{"formula": "Zn(C2H5) adsorbed on Ni(111)", "xc": "optB88-vdW//rev-vdW-DF2", "remark": "the same calculation in rev-vdW-DF2 missed its lab check", "formation energy, ΔE_form, using solid Zn, CH4 gas and H2 gas as references [eV]": 0.56}
{"formula": "the aqueous reaction H2O2 + H14Si9 (SMILES [SiH2]1[SiH]2[SiH2][SiH]3[SiH2][SiH]1[SiH2][SiH]3[SiH2]2) → H2O + H14OSi9 (SMILES O1[SiH2][SiH]2[SiH2][SiH]3[SiH2][SiH]1[SiH]([SiH2]2)[SiH2]3)", "case": "undissociated molecules at 1 mol/L in pure water, no explicit solvent", "xc": "DLPNO-CCSD(T)/CBS//B3LYP-D4 plus ωB97M-V/SMD solvation", "remark": "checked against only a few measurements", "change in Gibbs energy on reaction at 25 °C [kJ mol⁻¹]": -476.9}